{"compound": "O at the Σ7 (321)[-111] symmetric tilt grain boundary in bcc Mo", "system": "one solute atom per 0.93 nm²", "method": "DFT-r2SCAN", "remark": "not checked against measurements", "energy change on moving the solute from an interstitial site in bulk Mo to its most stable site on either fracture surface [eV]": -4.17}